Computed values

We ran TASK on Heusler AlHfNi2 (Fm-3m, No. 225) (remark: not checked against measurements) and found that its ballistic conductance per unit area across the (001) plane is 0.693 ×10¹⁵ S/m², its ballistic conductance per unit area across the (110) plane is 0.797 ×10¹⁵ S/m², its ballistic conductance per unit area across the (111) plane is 0.862 ×10¹⁵ S/m² and its orientation-averaged ballistic conductance per unit area is 0.797 ×10¹⁵ S/m².
We ran RPBE//rev-vdW-DF2 on the reaction AlCpI2* → AlCpI* + I* on Al-terminated Al3Ti(110) (remark: this method puts whole depositions too far uphill) and found that its reaction energy with each species adsorbed separately is -0.12 eV.
We ran RPBE//r2SCAN+rVV10 on the removal of one surface atom as SiH2(g) on Si(111), each top Si atom capped by one H, after adsorption of 5.2 H nm⁻² (1.15 nm² cell) (remark: not checked against measurements; a rebuilt layer, which a real surface needn't reach; an upper bound) and found that its removal energy at the easiest site found, with any ligands taken from the surface is 2.45 eV.
We ran B2GP-PLYP-D3(BJ)//ωB97X-D3(BJ) on the gas-phase ion-pair formation e⁻ + SiMe3(Me-amd) → SiMe3⁺ + Me-amd⁻ + e⁻ (Me-amd: N,N'-dimethylacetamidinato) (remark: not checked against measurements) and found that its minimum energy thermochemically required for the reaction at 0 K is 8.58 eV.
We ran LAK on r2SCAN geometries on an In atom (bonded to 5 O; to 6 O without the defect; 2.50 Å from the defect) at an O vacancy holding one H (charge +1; as H on metal; the missing O was bonded to 3 In and 1 Ga; nearest metals Ga at 2.0 Å, In at 2.3 Å, In at 2.4 Å, In at 2.5 Å and In at 2.9 Å) in amorphous In-Ga-Zn oxide (In:Ga:Zn = 3:1:1) (remark: such values missed their lab check, which had only other elements; a learned potential made the glass) and found that its ¹¹⁵In NQCC (C_Q) is -197 MHz.
When rock-salt ZnO (Fm-3m) is calculated with r2SCAN+rVV10 (remark: this method missed its lab check), the calculated electronic band gap is 1.6 eV. In the lab, ZnO (P63mc) shows a band gap of 3.2 eV (300 K).
When a Zn atom (bonded to 4 O; 2.40 Å from the defect) at interstitial H (charge +1; as a hydroxyl; nearest metals Zn at 2.4 Å, Zn at 2.5 Å, Zn at 2.6 Å, Zn at 2.8 Å and Zn at 2.9 Å) in amorphous oxide with a metal composition of In:Ga:Zn = 1:3:6 is calculated with r²SCAN (remark: such values missed their lab check; a learned potential made the glass; includes a lasting rearrangement of the glass), the C_Q (e²qQ/h) of ⁶⁷Zn is 12.9 MHz and the ηQ is 0.29.
When [TaO(OH)3(H2O)2](aq) + NH2OH(aq) = [Ta(NH2O)(OH)4(H2O)](aq) + H2O (ligand, in any protonation state: hydroxylamine) is calculated with ωB97M-V/SMD//B3LYP-D4 with no outer waters (remark: not checked against measurements, and ωB97M-V/SMD's mean absolute error on binding constants is 8.1 log units), the log K at 25 °C is 6.2 and the standard molar Gibbs energy of reaction at 25 °C is -35.6 kJ/mol.